DFT results

Within ωB97X-D3(BJ), the reactant complex of the gas-phase protolysis WH2Cp2 + HBr → WH2CpBr + CpH (singlet) is found to have a distance between the H and C atoms that become bonded in the reaction of 2.71 Å and a Mayer bond order of the new H–C bond made by the reaction of 0.00.